Simulation summary

anosovite-type tritantalum pentanitride, (001) facet, 10.2-Å-thick slab | RPBE | electron affinity: 3.10 eV
Sr3CrN3 (P63/m), (0001) surface, 5.3 Å film | GGA-PBE (remark: doubtful) | electron affinity: 1.87 eV
Ba1 S1 Se1 (Cc, No. 9), (010) facet, 7.4-Å-thick slab | HSE06@PBE | electron affinity: 2.43 eV
PbS (P63mc), (10-10) surface, 7.1 Å film | r²SCAN | electron affinity: 4.00 eV; vs expt.: PbS (Fm-3m): electron affinity = 4.6 eV (300 K)
LaAlO3 (I4/mcm), (100) surface, 5.4 Å film | PBE+D3(BJ) | electron affinity: 2.11 eV
Ga1 In1 Te2, 2D sheet | GGA-PBEsol (remark: doubtful) | electron affinity: 3.91 eV
AlGaO3 (R-3), (0001) surface, 13.3 Å film | GGA-PBEsol | electron affinity: 2.90 eV
La2 O1 S2 (Pnma, No. 62), (010) facet, 8.1-Å-thick slab | PBE+D3(BJ) | electron affinity: 1.94 eV
Ge1 Sb2 Se2 Te2 (R3m, No. 160), 2D sheet, 2 ML | HSE (remark: doubtful: the step to a band edge, which was taken from another method's bands, may not hold here) | electron affinity: 4.68 eV
Al1 N2 Sc1 (P3m1, No. 156), (11-20) facet, 8.3-Å-thick slab | GGA-PBEsol | electron affinity: 2.18 eV
Ge1 P2 Si1, 2D sheet | PBE+D3(BJ) | electron affinity: 4.02 eV
Al2NP (P3m1), (11-20) surface, 7.0 Å film | GGA-PBEsol | electron affinity: 3.88 eV
S4 Se2 Sn3 (Cm, No. 8), 2D sheet, 2 ML | PBE+D3(BJ) (remark: doubtful) | electron affinity: 5.45 eV
lithium calcium orthosilicate (Li2CaSiO4) (I-42m, No. 121), (100) facet, 7.6-Å-thick slab | r²SCAN | electron affinity: 3.02 eV
Cd2 Hg1 S2 Te1 (P3m1, No. 156), (11-20) facet, 4.3-Å-thick slab | SCAN | electron affinity: 3.88 eV
3R-MoSe2 (R3m), sheet, 1 layer | r²SCAN | electron affinity: 3.83 eV
Ge2 Sb1 Sc1 Se5 (P3m1, No. 156), 2D sheet, 1 monolayer | LDA (remark: doubtful) | electron affinity: 4.43 eV
aluminium arsenide (AlAs), (10-10) surface slab, ~14 Å thick, outermost As replaced by N | PBEsol+D3 | electron affinity: 3.92 eV
ferroelectric lithium metatantalate, (11-20) facet, 7.7-Å-thick slab | HSE06@PBE | electron affinity: 3.25 eV
1T-tin(IV) selenide (P-3m1, No. 164), 2D sheet, 3 ML | HSEsol | electron affinity: 5.27 eV; vs expt.: SnSe2 (P-3m1): electron affinity = 5.18 eV (n-type)
Hg2ZnTe3 (Imm2), (010) surface, 6.9 Å film | GGA-PBEsol | electron affinity: 4.04 eV
Ga2 S1 Se1 (P6_3mc, No. 186), 2D sheet, 4 ML | LDA+SOC (remark: doubtful) | electron affinity: 4.05 eV
Ca1 Sb2 Zn2 (P-3m1, No. 164), (11-20) facet, 9.0-Å-thick slab | GGA-PBE | electron affinity: 3.32 eV
antimony tritelluride (Sb2Te3), 2D sheet | GGA-PBE | electron affinity: 4.35 eV